Simulation summary

## upward diffusion of subsurface sulfur at the Si/Ti-terminated (0001) facet of Ti5Si3, 2.1 S atoms/nm², from its most stable site 2.15 to 4.3 Å deep to that up to 2.15 Å deep
rev-vdW-DF2 + harmonic transition-state theory results
remark: not checked against measurements
log10 of the rate coefficient in 1/s at 200 °C: -26.8
log10 of the rate coefficient in 1/s at 300 °C: -19.9
log10 of the rate coefficient in 1/s at 400 °C: -15.0

## gallium antimonide (GaSb) (F-43m), coherent twin interface on the (111) plane, a rotation twin
HSE06 on r²SCAN geometries results
remark: not checked against measurements
planar fault energy: 20.4 mJ/m²

## one additional O atom incorporated in an amorphous Ta36Si14N50 matrix, mean over cells, most stable site half filled in equilibrium with ideal triplet O2 gas
DFT (r2SCAN) results
remark: not checked against measurements; a most stable site has a host atom moved to another place, and a lower one may have been missed; a cell of the glass isn't fully settled; a learned potential made the glass
common logarithm of the gas pressure p (bar) at 25 °C: -138.2
common logarithm of the gas pressure p (bar) at 100 °C: -108.5
common logarithm of the gas pressure p (bar) at 400 °C: -56.0

## a-InGaZnO (In:Ga:Zn = 4:1:1), O atom (neighbours Ga at 1.83 Å (which has 4 O), Zn at 1.95 Å (4 O), In at 2.08 Å (6 O); 1.52 Å from the defect) at an O vacancy (charge +2; the missing O was bonded to 2 In and 1 Ga; nearest metals Ga at 2.2 Å, In at 2.3 Å, In at 2.4 Å, Zn at 3.0 Å and In at 3.0 Å)
HSE06 on r²SCAN geometries results
remark: such values missed their lab check; a learned potential made the glass; includes a lasting rearrangement of the glass
C_Q(¹⁷O): 4.91 MHz
quadrupolar asymmetry parameter ηQ: 0.35

## bare Co(0001), surface Co atom (bonded to 9 Co, and to O and C of the adsorbate; level with the adsorbate-free surface's top heavy atom; one of 2 alike) beside the adsorbed product of the step Mo(CO)6 → Mo(CO)5* + CO*, coverage 1.19 per nm²
r²SCAN on r²SCAN+rVV10 geometries results
remark: the product may have lower forms
net Bader charge of the cobalt atom in the ground state: 0.17 e
Bader charge of Co with the core hole (hole charge included): 0.05 e
local spin moment ms(Co) in the ground state: 1.73 μ_B
site-resolved Co spin moment after core-hole creation: 0.47 μ_B

## HZO (HfZrO4) (Pc), lanthanum on the zirconium site next to a hydrogen interstitial defect, polar orthorhombic phase, Hf and Zr in alternate (001) planes, charge -2, C1 symmetry, local vibrational mode: the 3rd highest of 3
DFT (r2SCAN) results
H→D isotope shift of the defect's harmonic vibrational frequency: -289.9 cm^-1
harmonic H/D frequency ratio with the defect's H replaced by D: 1.346
harmonic isotopic shift on replacing ¹⁶O with ¹⁸O at a site 2.21 Å from the defect's H: -1.7 cm^-1

## O vacancy in amorphous In–Ga–Zn–O with a cation ratio In:Ga:Zn of 1:1:2, mean over sites
DD-PBE0 + transition-state theory with r²SCAN prefactors results
remark: a learned potential made the glass; not checked against measurements
log10 of the vacancy hop rate (s⁻¹), lowest-barrier hop, charge state +2, 100 °C: 4.0

## first transition state in the aqueous cleavage of the Si-O bond of Si(CH3)2(OH)-OSi(OH)3 (a cluster model of a low-k organosilicate) by two HF, 3 further explicit waters, etchant at 1 mol/L, its parts already together, associative path; at this point: Si-F forms
B3LYP-D4/C-PCM results
Si–O distance to the leaving group: 1.639 Å
absolute value of the imaginary frequency: 86 cm^-1
bond-forming Si–F distance: 2.475 Å
angle between the forming bond and the leaving-group bond: 79 degrees

## the aqueous conversion of [Ce(C3H2O4)3(H2O)2]³⁻ (distorted square antiprismatic, doublet, ligand bound by 6 carboxyl O) to [Ce(C3H2O4)3]³⁻ (octahedral, doublet, ligand bound by 6 carboxyl O), balanced by liquid water; ligand, in any protonation state: malonate
PBE0-D3(BJ)/SMD//B3LYP-D4 with no outer waters results
remark: not checked against measurements
change in standard Gibbs free energy at 25 °C: -9.8 kJ/mol

## otherwise clean Si(001)-2×1 with rebonded SB steps, reaction PH2* → PH* + H* (decomposition of an adsorbed fragment; the group's H moves to a surface Si atom that is three or more bonds from its site, and its P atom bonds to a surface Si atom that is bonded to its site) at two neighbouring rebonded atoms at a step's foot (Si-PH2 and Si-H), 4.73 nm² cell
r²SCAN+rVV10 results
remark: not checked against measurements; a bare dimer is flat rather than buckled in some state; the steps were kept buckled, though a level form with spins is lower in some methods
reaction energy ΔE: -0.71 eV

## 2H-WS2:Cl (P63/mmc, [Cl] = 3.7×10²⁰ cm⁻³, 1% of S sites), bulk layered crystal, periodic array of neutral dopants, at the undoped r2SCAN+rVV10 lattice, site symmetry m, no spin-orbit coupling
LAK on r²SCAN+rVV10 geometries results
remark: not checked against measurements; another form is close in energy, and other methods may prefer it
doping-induced shift of the lowest sublevel of the split conduction band edge (majority spin): -0.027 eV
spectral weight of the lowest level arising from conduction-band-edge splitting in the majority-spin channel: 83 %
energy shift upon doping of the second-lowest majority-spin level of the split conduction band minimum: 0.032 eV
SW of the second-lowest conduction-band-edge sublevel, majority spin: 8 %

## elementary step SiH3N(CH3)2* → SiH2N(CH3)2* + H* on the Si termination of Mo3Si(110) at 7.4 nm⁻² Br precoverage, 1.35 nm² cell
r²SCAN+rVV10//rev-vdW-DF2 results
remark: the same calculation in rev-vdW-DF2 missed its lab check on clean surfaces' barriers; getting through the layer probably has a higher barrier
ETS − EIS, with the adsorbed reactant as initial state: 0.87 eV
TS energy vs. gas-phase reactant: 0.42 eV